ωB97X-D3(BJ) predicts that gaseous Hf(NMe2)3(OAc)⁻ (doublet, anion of: (acetato)tris(dimethylamido)hafnium) (remark: the ion is at best metastable) has a Hf-N distance (center to ligand) of 2.099 Å, a shortest Hf-O distance (center to ligand) of 2.089 Å, a longest Hf-O distance (center to ligand) of 2.102 Å, a smallest N-Hf-N angle of 98 degrees, a largest N-Hf-N angle of 111 degrees and a smallest N-Hf-O angle of 87 degrees.

ωB97X-D3(BJ) gives the reactant complex of the protolysis reaction Hf(N(CH3)2)4 + HCOOH → Hf(N(CH3)2)3(HCOO) + HN(CH3)2 in the gas phase (2S+1 = 1) a Hf-N distance (bond that the reaction breaks) of 2.13 Å, a Hf-N Mayer bond order (bond that the reaction breaks) of 0.76, a H-O distance (bond that the reaction breaks) of 1.04 Å, a H-O Mayer bond order (bond that the reaction breaks) of 0.79, a Hf-O distance (bond that the reaction forms) of 3.63 Å and a Hf-O Mayer bond order (bond that the reaction forms) of 0.05.